rev-vdW-DF2 run on bare β-Mo2N(001), ordered monolayer of the carboxylic acid C9H18O2 (R-COOH → RCOO* + ½ H2, R = octyl), 5.54 molecules per nm², 1 per cell (remark: r2SCAN+rVV10's magnetism here may be an artefact) finished: total number of gauche linkages in the tails = 0 per cell, mean number of adsorbate–substrate bonds = 2 per molecule, avg. bond length, adsorbate O to substrate Mo = 2.10 Å
rev-vdW-DF2 run on clean GaN(10-10), ordered monolayer of the carboxylic acid C13H23F3O2 (R-COOH → RCOO* + H*, R = 12,12,12-trifluorododecyl, H* on a surface anion), 4.06 molecules/nm², 2 per cell finished: total number of gauche linkages in the tails = 0 per cell, mean number of adsorbate–substrate bonds = 1.5 per molecule, avg. bond length, adsorbate O to substrate Ga = 1.96 Å
rev-vdW-DF2 run on bare Au(111), ordered monolayer of the sulfonic acid C8H18O3S (R-SO3H → RSO3* + ½ H2, R = octyl), 3.43 molecules per nm², 1 per cell (remark: without the herringbone reconstruction) finished: total number of gauche linkages in the tails = 0 per cell, mean number of adsorbate–substrate bonds = 2 per molecule, avg. bond length, adsorbate O to substrate Au = 2.29 Å
rev-vdW-DF2 run on α-Al2O3 (surface orientation (1-102), no adsorbates), ordered monolayer of the amine C12H27N (R-NH2 → RNH2*, R = dodecyl), 2.74 molecules/nm², 2 per cell finished: total number of gauche linkages in the tails = 1 per cell, mean number of adsorbate–substrate bonds = 1 per molecule, avg. bond length, adsorbate N to substrate Al = 2.01 Å
rev-vdW-DF2 run on clean NiAl(110), ordered monolayer of the phosphonic acid C11H25O4P (R-PO(OH)2 → RPO3H* + ½ H2, R = 11-hydroxyundecyl), 3.46 molecules/nm², 2 per cell finished: total number of gauche linkages in the tails = 0 per cell, mean number of adsorbate–substrate bonds = 2 per molecule, avg. bond length, adsorbate O to substrate Al = 1.90 Å
rev-vdW-DF2 run on bare Cu(100), ordered monolayer of the alkyne C12H5F17 (R-C≡CH → RCC* + ½ H2, R = 1H,1H,2H,2H-perfluorodecyl), 2.25 molecules per nm², 1 per cell finished: total number of gauche linkages in the tails = 0 per cell, mean number of adsorbate–substrate bonds = 6 per molecule, avg. bond length, adsorbate C to substrate Cu = 2.14 Å
rev-vdW-DF2 run on pristine W(110), ordered monolayer of the phosphonic acid C18H39O3P (R-PO(OH)2 → RPO3H* + ½ H2, R = octadecyl), 3.54 molecules/nm², 1 per cell finished: total number of gauche linkages in the tails = 0 per cell, mean number of adsorbate–substrate bonds = 2 per molecule, avg. bond length, adsorbate O to substrate W = 2.15 Å
rev-vdW-DF2 run on bare Ag(111), ordered monolayer of the carboxylic acid C12H24O3 (R-COOH → RCOO* + ½ H2, R = 11-hydroxyundecyl), 3.97 molecules per nm², 2 per cell finished: total number of gauche linkages in the tails = 0 per cell, mean number of adsorbate–substrate bonds = 2.5 per molecule, avg. bond length, adsorbate O to substrate Ag = 2.33 Å